With AM05, we obtain for LaCaPtAl [R3m] an average volume per atom of 29.6 Å³ per atom.
With PET-OMAD-S (machine-learned potential), we obtain for Sc3YAl2N6 [P-3m1] an average volume per atom of 10.7 Å³ per atom.
Calculations on Pb2MnO3 [Immm] with HSEsol (remark: not the ground state) yield an average volume per atom of 15.1 Å³ per atom.
Calculations on stannite Cu2ZnGeTe4 (-4.5% axial strain in the [110] direction) with MACE-MPA-0 (machine-learned potential) yield an average volume per atom of 27.9 Å³ per atom.
With GGA-PBEsol, we obtain for MoSi2-type Au2Al an average volume per atom of 16.1 Å³ per atom.
Calculations on CdVAlO4 [Imma] with HSE yield an average volume per atom of 11.0 Å³ per atom.
Calculations on La2ZnHg5Si2 [Amm2] with r²SCAN yield an average volume per atom of 22.8 Å³ per atom.
With PET-OMat-S (machine-learned potential), we obtain for Hf2CuIn [P4/mmm] an average volume per atom of 19.2 Å³ per atom.
With LDA, we obtain for NbPt [P4/mmm] an average volume per atom of 15.5 Å³ per atom.
Calculations on Ir3Ru [Pm-3m] with N12 yield an average volume per atom of 13.9 Å³ per atom.
With MACE-MPA-0 (machine-learned potential), we obtain for Co2NiAl [P4/mmm] (under 3 GPa) an average volume per atom of 11.1 Å³ per atom.
With GGA-PBEsol, we obtain for NiAu3 [P4/mmm] an average volume per atom of 15.3 Å³ per atom.
Calculations on Cu2SiS3 [Cmc2_1] with GGA-PBEsol yield an average volume per atom of 17.1 Å³ per atom.
With HISS, we obtain for ZrIr2In [I4/mmm] an average volume per atom of 16.8 Å³ per atom.
With r²SCAN, we obtain for D022-Mn3Ga an average volume per atom of 13.3 Å³ per atom.
Calculations on Zr2PtPdSi2 [Pmn2_1] with LDA yield an average volume per atom of 15.7 Å³ per atom.
Calculations on CdAlAsSe [R3m] with r²SCAN yield an average volume per atom of 25.4 Å³ per atom.
With rSCAN, we obtain for BaMgBiH [P4/nmm] an average volume per atom of 26.7 Å³ per atom.
Calculations on V5Cr3 [R32] with GGA-PBEsol yield an average volume per atom of 12.4 Å³ per atom.
Calculations on ordered In0.5Ga0.5P [P3m1] with r²SCAN yield an average volume per atom of 22.9 Å³ per atom.
With GFN1-xTB (tight binding), we obtain for ordered Sn0.5Ge0.5 [P-3m1] (-0.8% biaxial strain parallel to (0001)) an average volume per atom of 28.3 Å³ per atom.
With GGA-PBEsol, we obtain for Na2SrSnI6 [R3] an average volume per atom of 40.1 Å³ per atom.
With r²SCAN+SOC, we obtain for Nb2TiSiC4 [P3m1] an average volume per atom of 12.9 Å³ per atom.
Calculations on ZrTiSi2 [P21/m] with r²SCAN+SOC yield an average volume per atom of 16.3 Å³ per atom.